Simulation summary

Ga4Au5Ba2 in Fmmm was studied in r²SCAN, where its σ_abs/V for a small spherical nanoparticle in water at λ = 400–700 nm equals 20 μm²/μm³ and its σ_abs/V for a small spherical nanoparticle in water at λ = 700–1350 nm equals 5.0 μm²/μm³.

Sr2Pt3Si5 in Ibam was studied in r²SCAN, where its σ_abs/V for a small spherical nanoparticle in water at λ = 400–700 nm equals 20 μm²/μm³ and its σ_abs/V for a small spherical nanoparticle in water at λ = 700–1350 nm equals 6.6 μm²/μm³.